Calculated properties

| formula | space group | system | theory | remark | result |
|---|---|---|---|---|---|
| Ta6CrMo5 | Immm | +1.5% biaxial strain in the (010) plane | HSE12 | - | density of states within about 0.4 eV of the Fermi level 0.649 states/eV per atom |
| Ti₂NbCo₆Ni₃ | R3m, rhombohedral | +1% biaxial strain in the (11-20) plane | GGA-PBEsol | - | density of states within about 0.4 eV of the Fermi level 1.153 states/eV per atom; energy relative to the unstrained cell 3.112 meV/atom; mean in-plane stress, positive in tension 4.299 GPa |
| Nb4Co3Ni3Cu2 | Pm | +1.6% biaxial strain in the (001) plane | TASK | - | density of states within about 0.4 eV of the Fermi level 1.183 states/eV per atom |
| Mn₂Pd₄InSn | R3̄m, rhombohedral | spins alternating (10-10) planes | BEEF-vdW | - | density of states within about 0.4 eV of the Fermi level 0.529 states/eV per atom; largest spin moment on one atom 4.067 μB; energy relative to the ferromagnetic start 45.28 meV per Mn atom |
| HfZr₄Se₅Te₅ | P3m1, trigonal | +3% uniaxial strain along [1-100] | r²SCAN+rVV10 | - | density of states within about 0.4 eV of the Fermi level 0.218 states/eV per atom; energy relative to the unstrained cell 6.484 meV/atom; uniaxial stress, positive in tension 2.546 GPa |
| Al₂TaC₂ | C2/m, monoclinic | C2/m order | GGA-PBEsol | - | density of states within about 0.4 eV of the Fermi level 0.307 states/eV per atom; shear modulus (Hill average) 83.73 GPa; Young's modulus (Hill average) 218.7 GPa; highest zone-centre vibration of the computed cell 707.1 cm⁻¹; energy relative to the C2/c order 3.546 meV/atom; Poisson's ratio (Hill average) 0.306 |
| Ga₇P₂N₂Sb₃ | R3m, rhombohedral | - | GGA-PBEsol | - | density of states within about 0.4 eV of the Fermi level 0.151 states/eV per atom |
| Sn₂C₁₁Si | R3m, rhombohedral | - | GGA-PBEsol | doubtful | density of states within about 0.4 eV of the Fermi level 0.074 states/eV per atom |
| VAu₂ | Cmcm, orthorhombic | +3.6% biaxial strain in the (010) plane | HSE | - | density of states within about 0.4 eV of the Fermi level 0.339 states/eV per atom |
| VF₃ | Pm3̄m, cubic | spins parallel | DFT-LDA | - | density of states within about 0.4 eV of the Fermi level 0.596 states/eV per atom; spin polarisation near the Fermi level 98.83 %; largest spin moment on one atom 1.486 μB |
| Ta₃ReS₆Se₂ | Imm2, orthorhombic | -3% biaxial strain in the (010) plane | mTASK | - | density of states within about 0.4 eV of the Fermi level 0.301 states/eV per atom |
| Sr₂NiO₄ | I4/mmm, tetragonal | spins alternating (001) planes | GGA-PBEsol | - | density of states within about 0.4 eV of the Fermi level 1.002 states/eV per atom; largest spin moment on one atom 0.185 μB; energy relative to the ferromagnetic start -6.27 meV per Ni atom |
| Pd₅AuSn₃ | P6₃/mcm, hexagonal | at 2.5 GPa | GGA-PBEsol | - | density of states within about 0.4 eV of the Fermi level 0.331 states/eV per atom |
| PbAs | C2/m, monoclinic | -3% uniaxial strain along [001] | r²SCAN+rVV10 | - | density of states within about 0.4 eV of the Fermi level 0.177 states/eV per atom; energy relative to the unstrained cell 5.301 meV/atom; uniaxial stress, positive in tension -1.986 GPa |
| Au2Ag2SnBi | Cmcm | - | GGA-PBEsol | - | density of states within about 0.4 eV of the Fermi level 0.348 states/eV per atom |
| LaLuP2 | R-3m | - | r²SCAN | - | density of states within about 0.4 eV of the Fermi level 0.092 states/eV per atom |
| CrGa | Pm-3m | +1.6% uniaxial strain along [111] | AM05 | - | density of states within about 0.4 eV of the Fermi level 0.935 states/eV per atom; largest spin moment on one atom 2.858 μB |
| Fe₂Co₅Ni₅ | C2/m, monoclinic | +1% biaxial strain in the (010) plane, other dimensions held | GGA-PBEsol | - | density of states within about 0.4 eV of the Fermi level 1.064 states/eV per atom; spin polarisation near the Fermi level -59.01 %; largest spin moment on one atom 2.687 μB; energy relative to the unstrained cell 3.234 meV/atom; mean in-plane stress, positive in tension 4.750 GPa |
| Ag₃GeS₄ | Pmn2₁, orthorhombic | +2% uniaxial strain along [001], other dimensions held | r²SCAN | - | density of states within about 0.4 eV of the Fermi level 0.601 states/eV per atom; energy relative to the unstrained cell 2.677 meV/atom; uniaxial stress, positive in tension 1.982 GPa |
| Fe2Pt3Pd7 | C2/m | - | vdW-DF-cx | - | density of states within about 0.4 eV of the Fermi level 1.035 states/eV per atom; spin polarisation near the Fermi level -22.29 %; largest spin moment on one atom 3.214 μB |
| Pb₂HfNbO₆ | I4/mmm, tetragonal | - | HSE | - | density of states within about 0.4 eV of the Fermi level 0.359 states/eV per atom |
| Ta₃Co₇NiAl | P3m1, trigonal | - | GGA-PBEsol | - | density of states within about 0.4 eV of the Fermi level 1.266 states/eV per atom; spin polarisation near the Fermi level -9.46 %; largest spin moment on one atom 0.515 μB |
| CuGa₂Te₄ | Ama2, orthorhombic | - | r²SCAN | - | density of states within about 0.4 eV of the Fermi level 0.367 states/eV per atom; energy relative to the I-42m order 0.312 meV/atom |
| GdY3Cu2O8 | Amm2 | -1% uniaxial strain along [010] | GGA-PBEsol | - | density of states within about 0.4 eV of the Fermi level 0.117 states/eV per atom; spin polarisation near the Fermi level 6.39 %; largest spin moment on one atom 6.836 μB; energy relative to the unstrained cell 1.324 meV/atom; uniaxial stress, positive in tension -3.487 GPa |